Computed values

At the r2SCAN+rVV10 level, BeBiRbS3 [P21/m] shows a nearest-neighbour Be–S distance of 2.10 Å, a nearest-neighbour Bi–S distance of 2.62 Å and a nearest-neighbour Rb–S distance of 3.31 Å.

According to r2SCAN+rVV10, CuPd5Te8 [F-43m] has a nearest-neighbour Cu–Te distance of 2.55 Å and a nearest-neighbour Pd–Te distance of 2.60 Å.

According to DFT (r2SCAN), Al4Mn2Sc [I4/mmm] has a distance between nearest manganese atoms of 2.57 Å, a distance between nearest aluminum atoms of 2.59 Å and a nearest-neighbour Sc–Al distance of 2.79 Å.

At the r2SCAN+rVV10 level, C9H14ClNO6 [C2/c] shows a nearest-neighbour H–Cl distance of 2.10 Å.

According to DFT (r2SCAN), AgO6PtSr2 [P21/c] has a nearest-neighbour Pt–O distance of 1.96 Å, a nearest-neighbour Ag–O distance of 2.18 Å and a nearest-neighbour Sr–O distance of 2.46 Å.

At the DFT (r2SCAN) level, As6FePt [C2/m] shows a nearest-neighbour Fe–As distance of 2.32 Å and a nearest-neighbour Pt–As distance of 2.46 Å.

At the DFT (r2SCAN) level, Ca2LaNi4Ga2 [C2/m] shows a nearest-neighbour Ni–Ga distance of 2.42 Å, a nearest-neighbour La–Ni distance of 2.83 Å and a nearest-neighbour Ca–Ni distance of 2.92 Å.

At the r2SCAN+U+rVV10 level, RbCuCoBr5 [C2/c] shows a nearest-neighbour Co–Br distance of 2.40 Å, a nearest-neighbour Cu–Br distance of 2.41 Å and a nearest-neighbour Rb–Br distance of 3.40 Å.

According to DFT (r2SCAN), Ta6Fe5Ni [Immm] has a nearest-neighbour Ta–Fe distance of 2.63 Å and a nearest-neighbour Ta–Ni distance of 2.66 Å.

At the DFT (r2SCAN) level, Ca2Cu3Ga4Pd [P-4m2] shows a nearest-neighbour Cu–Ga distance of 2.44 Å, a nearest-neighbour Pd–Ga distance of 2.48 Å and a nearest-neighbour Ca–Cu distance of 3.14 Å.

According to DFT (r2SCAN), PaPd6Tl [P4/mmm] has a nearest-neighbour Pa–Pd distance of 2.84 Å, a distance between nearest palladium atoms of 2.84 Å and a nearest-neighbour Pd–Tl distance of 2.90 Å.

According to r2SCAN+U, CrO4Zr [P2/c] has a nearest-neighbour Cr–O distance of 1.83 Å and a nearest-neighbour Zr–O distance of 2.11 Å.

According to DFT (r2SCAN), Ag2AuInLa4 [R-3m] has a nearest-neighbour La–Au distance of 3.14 Å, a nearest-neighbour La–Ag distance of 3.21 Å and a nearest-neighbour La–In distance of 3.39 Å.

According to DFT (r2SCAN), Ca2Ga4NiPt3 [P-4m2] has a nearest-neighbour Ni–Ga distance of 2.46 Å, a nearest-neighbour Pt–Ga distance of 2.46 Å and a nearest-neighbour Ca–Pt distance of 3.19 Å.

At the r2SCAN+rVV10 level, Au2Cs2P2S6 [C2/m] shows a nearest-neighbour P–S distance of 1.98 Å, a nearest-neighbour Au–S distance of 2.30 Å and a nearest-neighbour Cs–S distance of 3.56 Å.

According to DFT (r2SCAN), Cu6Pd12Pt [R-3] has a distance between nearest palladium atoms of 2.64 Å, a nearest-neighbour Pd–Cu distance of 2.65 Å and a nearest-neighbour Pd–Pt distance of 2.74 Å.